Calculations on Sc2GaN3 (space group Immm, #71) with DFT (PBEsol) yield a transverse speed of sound in a polycrystal of 4.947 km/s and an elastic Debye temperature of 743.6 K.